Calculated properties

When Pt3Ni(101) surface (I4/mmm, tetragonal) (terminated by a half layer of Ni, with Pt beneath) is calculated with DFT-r2SCAN, the surface energy is 1.92 J/m².

We ran DFT-r2SCAN on Pd2Se(310) surface (C2/c, monoclinic) (PdSe-terminated, with Pd beneath) and found that its surface energy is 0.48 J/m².

When MnZnSiO4(110) surface (Cmcm, orthorhombic) (terminated by a half layer of Mn, with 3 O beneath) is calculated with r2SCAN+U, the surface energy is 1.03 J/m².

When SnTiO3(111) surface (P2_1/m, monoclinic) (terminated by Sn (out of SnO), with O, O, O (out of SnO) and Ti beneath) is calculated with r2SCAN+rVV10, the surface energy is 0.79 J/m².

We ran r2SCAN+rVV10 on orthorhombic antiperovskite Ba3SiO(001) surface (terminated by 2 Ba, with Ba beneath) and found that its surface energy is 0.61 J/m².

When the (101) face of YCrO4 (yttrium chromate(V)) (I4_1/amd, tetragonal) (O-terminated, with CrO and 2 O beneath) is calculated with DFT-r2SCAN, the surface energy is 0.89 J/m².

We ran DFT-r2SCAN on NiLaP(10-14) surface (P6_3/mmc, hexagonal) (NiP-terminated, with 2 La beneath) and found that its surface energy is 1.10 J/m².

When In2Zr(001) surface (I4_1/amd, tetragonal) (In-terminated, with Zr beneath) is calculated with DFT-r2SCAN, the surface energy is 1.10 J/m².

We ran DFT-r2SCAN on the (10-11) surface of Pt2B (P63/mmc) (ending in B over Pt) and found that its surface energy is 1.26 J/m².

When Be13Ca(110) surface (Fm-3c, cubic) (terminated by a half layer of CaBe, with Be beneath) is calculated with DFT-r2SCAN, the surface energy is 2.33 J/m².

When Sn2IF3(010) surface (Cmcm, orthorhombic) (terminated by a half layer of I, with 2 Sn beneath) is calculated with DFT-r2SCAN, the surface energy is 0.11 J/m².

When AgCaP(10-10) surface (P-62m, hexagonal) (terminated by a half layer of AgCaP, with Ag beneath) is calculated with DFT-r2SCAN, the surface energy is 1.04 J/m².

When InPd2Ca2(001) surface (C2/c, monoclinic) (terminated by a half layer of In, with Ca beneath) is calculated with DFT-r2SCAN, the surface energy is 1.02 J/m².

When La2SbN(100) surface (P4/nmm, tetragonal) (La2SbN-terminated, with La2SbN beneath) is calculated with r2SCAN+rVV10, the surface energy is 1.00 J/m².

We ran DFT-r2SCAN on Nb5Zr(110) surface (Cmmm, orthorhombic) (terminated by a half layer of Zr, with Nb beneath) and found that its surface energy is 2.25 J/m².

We ran DFT-r2SCAN on the (100) surface of EuRh2 (Fd-3m) (ending in half a plane of Eu over 2 Rh) and found that its surface energy is 1.65 J/m².

When Ta2MnCa2O8(110) surface (C2/c, monoclinic) (CaO-terminated, with O beneath) is calculated with r2SCAN+U, the surface energy is 0.92 J/m².

When the (10-110) surface of Zr5C4N (R-3m) (ending in Zr5C4N over Zr5C4N) is calculated with DFT-r2SCAN, the surface energy is 1.66 J/m².

We ran DFT-r2SCAN on the (101) surface of Ba2WO5 (Pnma) (ending in 2 O over Ba) and found that its surface energy is 0.52 J/m².

When the (0001) surface of CaRu2O6 (P-31m) (ending in half a plane of Ca over 3 O) is calculated with DFT-r2SCAN, the surface energy is 0.86 J/m².

When the (20-1) surface of Pd3Te4 (C2/m) (ending in Te over Pd) is calculated with DFT-r2SCAN, the surface energy is 0.26 J/m².

We ran r2SCAN+U on VHfF6(100) surface (Fm-3m, cubic) (terminated by a half layer of F, with HfVF4, 2 F and HfVF4 beneath) and found that its surface energy is 0.47 J/m².

We ran r2SCAN+U on the (110) face of Co2FeO4 (iron cobaltite) (Imma, orthorhombic) (terminated by a half layer of Co, with CoFeO4 beneath) and found that its surface energy is 1.38 J/m².

We ran DFT-r2SCAN on Ga2PtSc(010) surface (Cmcm, orthorhombic) (Pt-terminated, with 2 Ga beneath) and found that its surface energy is 1.41 J/m².

We ran DFT-r2SCAN on the (010) face of BaZnF4 (barium zinc fluoride) (Cmc2_1, orthorhombic) (F-terminated, with F and Ba beneath) and found that its surface energy is 0.35 J/m².

We ran DFT-r2SCAN on Hf8C4N(10-11) surface (R-3m, rhombohedral) (terminated by a half layer of C, with 4 Hf beneath) and found that its surface energy is 2.95 J/m².

When the (001) surface of TaRhP (Pnma) (ending in Rh over P) is calculated with DFT-r2SCAN, the surface energy is 2.12 J/m².

When the (10-10) face of indium β-alumina (Al11InO17) (terminated by In (out of InAl6O3), with a half layer of O, Al6O3 (out of InAl6O3) and 2 O beneath) is calculated with DFT-r2SCAN, the surface energy is 1.55 J/m².

When β-manganese dioxide(100) surface (O-terminated, with Mn beneath) is calculated with r2SCAN+U, the surface energy is 1.51 J/m².

When CsSbSe2(110) surface (P2_1/c, monoclinic) (CsSe-terminated, with SbSe beneath) is calculated with r2SCAN+rVV10, the surface energy is 0.24 J/m².

We ran DFT-r2SCAN on Cu4BaS3(100) surface (Cmcm, orthorhombic) (Cu4BaS3-terminated, with Cu4BaS3 beneath) and found that its surface energy is 0.53 J/m².

When Zr4BN2(100) surface (Cmcm, orthorhombic) (Zr4BN2-terminated, with Zr4BN2 beneath) is calculated with DFT-r2SCAN, the surface energy is 2.61 J/m².